Computed values

With vdW-DF-cx, we obtain for a (100)-oriented Y2HfRh2 surface (space group #127) (slab thickness = 13.9 Å) a density of electronic states g(E) within roughly 0.2 eV on either side of the Fermi level of 1.000 states/eV per atom.

Calculations on a (10-10) film of TaW6 (about 10 Å thick ({541} on the underlying cubic axes), with Re for the outermost W) with optB88-vdW yield a density of electronic states g(E) within roughly 0.2 eV on either side of the Fermi level of 0.667 states/eV per atom.

Calculations on Ir4Rh (space group #166) with vdW-DF-C09 yield a density of electronic states g(E) within roughly 0.2 eV on either side of the Fermi level of 1.003 states/eV per atom.

Calculations on a (101)-oriented Ir3Ga2Al surface (space group #123) (slab thickness = 8.6 Å) with r2SCAN+SOC yield a density of electronic states g(E) within roughly 0.2 eV on either side of the Fermi level of 0.289 states/eV per atom.

Calculations on a (100)-oriented YGe surface (space group #62) (slab thickness = 11.8 Å) with GGA-PBEsol yield a density of electronic states g(E) within roughly 0.2 eV on either side of the Fermi level of 0.681 states/eV per atom.

Calculations on a (11-20)-oriented SrLaIr2Ga2 surface (space group #164) (slab thickness = 4.3 Å) with GGA-PBEsol (remark: doubtful) yield a density of electronic states g(E) within roughly 0.2 eV on either side of the Fermi level of 0.595 states/eV per atom.

Calculations on the (001) surface of Ag8Al3 (space group C2/m) (10.1 Å film) with HSE yield a density of electronic states g(E) within roughly 0.2 eV on either side of the Fermi level of 0.242 states/eV per atom.

With HISS, we obtain for a (111)-oriented Ti2Rh6B surface (space group #225) (slab thickness = 4.5 Å) a density of electronic states g(E) within roughly 0.2 eV on either side of the Fermi level of 0.726 states/eV per atom.

Calculations on a (010)-oriented LaNi2Zn5 surface (space group #71) (slab thickness = 3.6 Å) with mBEEF yield a density of electronic states g(E) within roughly 0.2 eV on either side of the Fermi level of 0.342 states/eV per atom.

With rev-vdW-DF2, we obtain for a (100)-oriented Ba2SrIn surface (space group #82) (slab thickness = 14.1 Å) a density of electronic states g(E) within roughly 0.2 eV on either side of the Fermi level of 1.360 states/eV per atom.

With TM, we obtain for SrRhAs (space group P63/mmc) a density of electronic states g(E) within roughly 0.2 eV on either side of the Fermi level of 0.879 states/eV per atom.

With GGA-PBEsol, we obtain for TaIr5 (space group Cmmm) a density of electronic states g(E) within roughly 0.2 eV on either side of the Fermi level of 0.596 states/eV per atom, a G_H of 218.8 GPa, a Hill-averaged Young's modulus of 545.6 GPa, a Voigt-Reuss-Hill Poisson ratio ν_VRH of 0.247, a longitudinal sound velocity v_l (polycrystalline) of 5.461 km s⁻¹ and a S-wave velocity of the polycrystalline material of 3.166 km s⁻¹.